Simulation summary

The (11-20) surface of rhombohedral BaPdGe2 in R-3m (8.6 Å thick film) was studied in DFT-HSE06, where its workfunction equals 3.21 eV.
Within GAM, the As_{S} defect (next to 2 Cu and 2 Zr) in a sheet of Cu2ZrS3 (1/18 substitution) is found to have a workfunction of 5.60 eV.
The (010) surface of monoclinic HfW3C4 in C2/m (4.7 Å thick film) was studied in HSEsol+SOC, where its workfunction equals 4.53 eV.
Within DFT-PBEsol, the (100) surface of monoclinic Pt2Pd2Ni5 in C2/m (15.6 Å thick film) is found to have a workfunction of 4.85 eV.
Within DFT-PBEsol, the (100) surface of monoclinic Sc4STe5 in C2/m (8.4 Å thick film) is found to have a workfunction of 4.71 eV.
Within HSEsol, the (010) surface of Y6P5As in C2/m (6.0 Å film) is found to have a workfunction of 3.88 eV.
Within r²SCAN-L, the (10-10) surface of hexagonal Y3RhGa3Si2 in P-62m (17.7 Å thick film) is found to have a workfunction of 3.08 eV.
The (100) surface of NpOS in P4/nmm (7.5 Å film) was studied in DFT-PBEsol (remark: doubtful), where its workfunction equals 4.38 eV.
Within r²SCAN+rVV10, the (11-20) surface of TiCoAl2 in R-3m (8.3 Å film) is found to have a workfunction of 3.80 eV.
The (001) surface of orthorhombic Ti3Ge in Cmcm (9.1 Å thick film) was studied in r²SCAN+SOC, where its workfunction equals 4.21 eV.
A (100) film of TaRuRhGe (about 8 Å thick, with Pt for the outermost Rh) was studied in DFT-PBEsol, where its workfunction equals 4.82 eV.
Within DFT-PBEsol, the (111) surface of cubic Ni6BSn2 in Fm-3m (17.4 Å thick film) is found to have a workfunction of 4.86 eV.